Simulation summary

At the r²SCAN+rVV10 level, an N atom (in NH2; bonded to 2 H, and to 2 W of the surface) of the adsorbed product of the step NH3 → NH2* + H* (NH3 dissociates at a bond to H) on W(110)-(2×1)-O (θ = 1/2, 3-fold hollow sites) (adsorption density 0.88 nm⁻²) (remark: the product may have lower forms) shows an interatomic distance between bonded N and H atoms of 1.02 Å, a min. N-W bond length (to surface) of 2.13 Å, a distance from N to the farthest surface W atom bonded to it of 2.15 Å and a z − z(top heavy atom of the adsorbate-free surface) of 0.6 Å.

At the r²SCAN+rVV10 level, an N atom (in NH2; bonded to 2 H, and to Ge of the surface) of the adsorbed product of the step NH3 → NH2* + H* (NH3 dissociates at a bond to H) on p(2×2) asymmetric-dimer reconstruction of clean Ge(100) (adsorption density 0.78 nm⁻²) (remark: the product may have lower forms) shows an interatomic distance between bonded N and H atoms of 1.01 Å, a N–Ge(surf) bond length of 1.85 Å and a z − z(top heavy atom of the adsorbate-free surface) of 1.2 Å.

According to r²SCAN+rVV10, an N atom (in C6H20AlN3; bonded to H, 2 C and Al; donating an H bond to O; N-C 1.48 Å, N-Al 1.99 Å) of reacted Al(NMe2)3 (turned into C6H20AlN3 (with H2 from the slab, on O)) on α-quartz SiO2(0001) with a geminal silanol density of 9.7 nm⁻² (adsorption density 0.70 nm⁻²) (remark: other products may be lower) has an interatomic distance between bonded N and H atoms of 1.05 Å, a H···O distance of the donated hydrogen bond of 1.73 Å and a z − z(top heavy atom of the adsorbate-free surface) of 2.3 Å.

At the r²SCAN+rVV10 level, an N atom (bonded to H, C and Si) of intact adsorbed SiH2(NHtBu)2 on amorphous InGaZnO4 with 6.9 OH groups/nm² (adsorption density 0.43 nm⁻²) (remark: one small patch, and a learned potential made the glass; the surface is metastable, as it has a lower form; a bond of the surface opens) shows an interatomic distance between bonded N and H atoms of 1.01 Å, an interatomic distance between bonded N and C atoms of 1.47 Å, an interatomic distance between bonded N and Si atoms of 1.72 Å and a z − z(top heavy atom of the adsorbate-free surface) of 2.6 Å.

According to r²SCAN+rVV10, an N atom (in C11H24N3Zr; bonded to H, 2 C and Zr) of reacted ZrCp(NMe2)3 (turned into C11H24N3Zr (with H from the slab, on O)) on surface-hydroxylated anatase TiO2(001) (4.7 OH_t/nm²) (adsorption density 0.78 nm⁻²) (remark: the real surface's full reconstruction is left out; other products may be lower) has an interatomic distance between bonded N and H atoms of 1.02 Å, an interatomic distance between bonded N and C atoms of 1.48 Å, an interatomic distance between bonded N and Zr atoms of 2.50 Å and a z − z(top heavy atom of the adsorbate-free surface) of 1.7 Å.

According to r²SCAN+rVV10, an N atom (bonded to H, C and Si) of intact adsorbed SiH2(NHtBu)2 on pristine Cu(111) (adsorption density 0.67 nm⁻²) has an interatomic distance between bonded N and H atoms of 1.01 Å, an interatomic distance between bonded N and C atoms of 1.48 Å, an interatomic distance between bonded N and Si atoms of 1.71 Å and a z − z(top heavy atom of the adsorbate-free surface) of 3.2 Å.